Calculated properties

formula	space group	system	theory	remark	computed minimum direct energy gap [eV]
TiSiO4	Cmmm	-	PBE0	-	3.421
Mo₄Se₇Te	Pm, #6	(001) plane strained biaxially by +4.5%	HSEsol	-	1.246
SnGeSi₂O₈	C2, #5	uniaxial strain ε = -1.6% along [100]	PBE+D3(BJ)	-	2.873
germanium(II) fluoride	P2₁2₁2₁, #19	(100) plane strained biaxially by +1%	HSE06@PBE	-	5.573
PtSr₂TeO₆	I4/m, #87	at the lattice parameters of Sr₂NiTeO₆	r2SCAN	doubtful: the gap is so narrow that the bands may be crossed or inverted	0.106
HfSi₂O₆	C222, #21	2 GPa	HSE06@PBE	-	6.997
indium(II) telluride	-	2D sheet	LDA	-	1.745
Ti₂ZrBa₃O₉	Pmm2, #25	uniaxial strain ε = +1% along [001]	HSE06	-	4.092
BAl5P6	Cm	-	HSE06@PBE	-	2.000
Al₇N₂P₃As₂	Imm2, #44	at the lattice parameters of Ga₇N₂P₃As₂	PW91	-	0.292
AlGaN₂	Pmn2₁, #31	-	GLLB-SC	-	4.662
AlB₃P₄	P-6m2, #187	-	PBE	-	0.784